At the DFT-PBEsol level, the bcc W(110) / 7 atomic planes of N-terminated rock-salt TiN(111) / fcc Cu(111) junction (stacking sequence from the bottom, 10:9:12 surface-cell match, coherency strain at most 2.2%, relative azimuthal rotation of close-packed rows between neighbours 0° then 29°) (remark: the same calculation in r2SCAN missed its lab check; an idealized interface) shows a Dupré work of adhesion WA between TiN and the W beneath it of 5.78 J/m^2 and an adhesion energy per unit area at the upper Cu/TiN interface of 2.41 J/m^2. According to DFT (r2SCAN), the hcp Ru(0001) / L12 Al3Lu(111) junction (stacking from bottom to top, 13:3 coincidence cell, strain ≤ 2.3%, close-packed rows rotated by 16° from one crystal to the next) (remark: this method missed its lab check; an idealized interface) has a work of adhesion of Al₃Lu on Ru of 3.92 J/m^2. At the RPBE level, the junction of (111)-oriented fcc rhodium with (010)-oriented C2/m-phase CuAl (stacking from bottom to top, 11:1 coincidence cell, strain ≤ 2.4%, close-packed rows rotated by 5° from one crystal to the next) (remark: the same calculation in r2SCAN missed its lab check; an idealized interface; a lower structure may exist) shows a work of adhesion of CuAl on Rh of 3.47 J/m^2. According to DFT (r2SCAN), the N-terminated rock-salt TaN(111) / CsCl-type NiAl(110) junction (stacking from bottom to top, 11:8 coincidence cell, strain ≤ 1.8%, close-packed rows rotated by 8° from one crystal to the next) (remark: this method missed its lab check; an idealized interface) has a work of adhesion between TaN (bottom) and NiAl (top) of 1.27 J/m^2. At the DFT-PBEsol level, the C40 VSi2(0001) / 7 atomic planes of N-terminated rock-salt TiN(111) / C40 VSi2(0001) junction (stacking sequence from the bottom, 3:7:3 surface-cell match, coherency strain at most 0.6%, relative azimuthal rotation of close-packed rows between neighbours 18° then 18°) (remark: the same calculation in r2SCAN missed its lab check; an idealized interface; a lower structure may exist) shows a Wa, TiN/overlying VSi₂ interface of 3.35 J/m^2. At the DFT-PBEsol level, the B20 CoSi(001) / 7 atomic planes of Ta-terminated rock-salt TaN(111) / B20 CoSi(001) junction (listed from the bottom up, matched at 5:12:5 surface cells, strained by up to 2.7%, each crystal's close-packed rows turned from the last one's by 7° then 7°) (remark: the same calculation in r2SCAN missed its lab check; an idealized interface) shows a Wa, TaN/overlying CoSi interface of 4.60 J/m^2. At the DFT-PBEsol level, the coincidence interface of Rh(111) with Al-terminated α-Al2O3(0001) (3:1 surface unit cells, twist angle 30°, in-plane strain in Al₂O₃ of -2.2% and -2.2%) (remark: the same calculation in r2SCAN missed its lab check; an idealized interface) shows a W_adh of 1.45 J/m^2. According to RPBE, the CsCl-type RhAl(110) / 4 atomic planes of rock-salt TiN(001) / CsCl-type RhAl(110) junction (listed from the bottom up, matched at 7:10:7 surface cells, strained by up to 1%, each crystal's close-packed rows turned from the last one's by 9° then 9°) (remark: the same calculation in r2SCAN missed its lab check; an idealized interface) has a Wa, TiN/overlying RhAl interface of 0.86 J/m^2. At the DFT (r2SCAN) level, the coincidence interface of Ir(111) with N-terminated TiN(111) (16:13 surface unit cells, twist angle 13.9°, in-plane strain in TiN of 0.8% and 0.8%) (remark: this method missed its lab check; an idealized interface) shows a W_adh of 1.86 J/m^2 and a work of separation for a clean split at the interface, with no atoms transferred between the faces of 2.52 J/m^2. According to RPBE, the fcc-Al(111)/CsCl-structured NiAl(110) heterointerface (stacking from bottom to top, 10:6 coincidence cell, strain ≤ 0.7%, close-packed rows rotated by 19° from one crystal to the next) (remark: the same calculation in r2SCAN missed its lab check; an idealized interface) has a work of adhesion of NiAl on Al of 1.81 J/m^2. According to DFT (r2SCAN), the fcc-Ir(111)/CsCl-structured RuSi(110) heterointerface (ordered bottom → top, 13:7 lateral supercell, strained ≤1%, close-packed directions in parallel) (remark: this method missed its lab check; an idealized interface) has a work of adhesion of RuSi on Ir of 3.87 J/m^2. According to DFT (r2SCAN), the C54 TiSi2(001) / 3 atomic planes of Ta-terminated rock-salt TaN(111) / bcc Mo(110) junction (lowest layer first, 2D unit cells matched 6:14:16, largest strain 2.5%, 18° then 0° between close-packed rows of neighboring crystals, shortest axis a, longest axis c) (remark: this method missed its lab check; an idealized interface) has a work of adhesion (between the lower TiSi2 and the TaN) of 4.42 J/m² and an adhesion energy per unit area at the upper Mo/TaN interface of 5.87 J/m^2.